Calculated properties

Q: What does PBEsol on HSE06 geometries give for C at the B position complexed with Mg at the B position in zinc blende BN (charge -1, spin 1/2, about C1 symmetry, nucleus: B with 4 N at 1.50 to 1.58 Å, 2.36 Å from the atom with the most spin) (remark: this charge is never the stable one)?
A: The isotropic ¹¹B hyperfine coupling a is 22.4 MHz, the axial ¹¹B hyperfine coupling b (A∥ = a + 2b) is 1.70 MHz, the quadrupole coupling eQVzz/h of ¹¹B is -0.34 MHz and the net spin on the atom (in its Voronoi cell) is 0.022 electrons.

Q: What does PBEsol on HSE06 geometries give for B on Si's site next to Mg on Si's site in 4H-SiC (space group P63mc) (4H polytype, charge -1, spin 1, on the quasi-cubic site of Si and the quasi-cubic site of Si, about C1 symmetry, nucleus: B with 4 C at 1.67 to 1.78 Å, part of the defect, 1.67 Å from the atom with the most spin) (remark: the ground state is unsure)?
A: The isotropic ¹¹B hyperfine coupling a is -6.99 MHz, the axial ¹¹B hyperfine coupling b (A∥ = a + 2b) is 0.79 MHz and the net spin on the atom (in its Voronoi cell) is 0.011 electrons.

Q: What does HSE give for B on Ga's site next to Mn on Ga's site in wurtzite GaN (space group P63mc) (charge +2, spin 1, about Cs symmetry, nucleus: B with 3 N at 1.53 Å, part of the defect, 3.64 Å from the atom with the most spin) (remark: in a test radical the isotropic part was over 25% off the all-electron value)?
A: The isotropic ¹¹B hyperfine coupling a is -0.12 MHz and the axial ¹¹B hyperfine coupling b (A∥ = a + 2b) is 0.54 MHz.